* alpha-GaN, substitutional In on the Ga site paired with substitutional Be on the Ga site, charge 0, spin 1/2, about C1 symmetry, nucleus: Ga with 4 N at 1.91 to 1.94 Å, 1.94 Å from the atom with the most spin: DFT-HSE06 (remark: the isotropic part lacks core polarization) ⁶⁹Ga principal hyperfine coupling constant (smallest in magnitude) -94.0 MHz, middle principal value of A(⁶⁹Ga) by magnitude -94.8 MHz, ⁶⁹Ga A-tensor eigenvalue of largest magnitude -96.4 MHz
* beta-Ga<sub>2</sub>O<sub>3</sub> (C2/m), substitutional Be on the Ga site, charge 0, spin 1/2, on the Ga site with 4 O at a mean 1.84 Å, about Cs symmetry, nucleus: Ga with 6 O at 1.94 to 2.09 Å, 4.19 Å from the atom with the most spin, mean of 2 alike: DFT-HSE06 (remark: the isotropic part lacks core polarization) ⁶⁹Ga principal hyperfine coupling constant (smallest in magnitude) -2.64 MHz, middle principal value of A(⁶⁹Ga) by magnitude -3.24 MHz, ⁶⁹Ga A-tensor eigenvalue of largest magnitude -3.39 MHz